PW91 gives Co2InNi [Cmmm] a net spin moment of 0.69 μB/atom. DFT (PBEsol) predicts that Ba2 Mn1 Sb4 V1 [I-4m2] (+1.5% biaxial strain in the (001) plane) (remark: not the ground state) has a net spin moment of 0.59 μB/atom. PET-OMat-S (machine-learned potential) predicts that B2 Co1 Pd1 [P2_1/m] (remark: without LO-TO splitting) has a highest optical phonon frequency at Γ of 930 cm-1. DFT (PBEsol) gives TaNbSb2 [P1] (Cm order) an average volume per atom of 20.7 Å³ per atom. DFT (PBEsol) predicts that Cd3 S5 Se1 Zn3 [Pmm2] (at 8 GPa) has a lattice parameter a of 3.590 Å, a b-axis lattice constant of 5.167 Å, a c lattice constant of 10.91 Å, a theoretical density of 6.338 g/cm3, an average nearest-neighbour interatomic distance of 2.493 Å and a shortest Se–neighbor distance in the first coordination shell of 2.583 Å. DFT-LDA predicts that NbSeTe [P-6m2] has a DOS near EF (about ±0.2 eV) of 1.068 states/eV per atom. AM05 gives fluorite-type cobalt disilicide (-3% biaxial strain in the (001) plane) a minimum optical phonon frequency ω_min at the Γ point (imaginary modes negative) of 327.4 cm-1. SevenNet-l3i5 (machine-learned potential) gives B4 Co1 Fe1 Ni2 [Pm] (remark: without LO-TO splitting) a highest optical phonon frequency at Γ of 687 cm-1. r2SCAN meta-GGA predicts that Ge6 Ir7 Ti4 [Im-3m] has a theoretical bandgap energy of 0.00 eV. DFT (PBEsol) gives Nb1 O6 Pb2 Zr1 [P4/mmm] a minimum optical phonon frequency ω_min at the Γ point (imaginary modes negative) of -84.41 cm-1. DFT (PBE) gives Ga1 O6 V3 [R3] a lattice parameter a of 5.951 Å, a c lattice constant of 20.54 Å, a theoretical density of 2.519 g/cm3 and an average nearest-neighbour interatomic distance of 1.757 Å. DFT (PBEsol) gives Bi1 Ga2 In1 O6 [P-3m1] (remark: without LO-TO splitting) a highest optical phonon frequency at Γ of 651 cm-1. DFT (PBE) gives TaNbO5 [Pmn21] (+3% uniaxial strain along [001], other dimensions held) (remark: doubtful) an energy difference ΔE with respect to the unstrained lattice of 11.15 meV per atom. DFT-LDA gives C2 Ge1 Sn1 Ta2 [P3m1] (+1% biaxial strain in the (0001) plane) a lattice strain perpendicular to the (0001) planes of -0.764 %. GFN1-xTB (tight binding) gives B5NP4 [Cm] (-2% uniaxial strain along [010]) a directionally averaged hole effective mass (harmonic mean) of 0.289 m_0, an energy difference ΔE with respect to the unstrained lattice of 4.705 meV per atom and an applied uniaxial stress (σ > 0 for tension) of -7.296 GPa. PET-OMat-S (machine-learned potential) gives Al2 In4 P3 Sb3 [Cm] an average volume per atom of 29.0 Å³ per atom.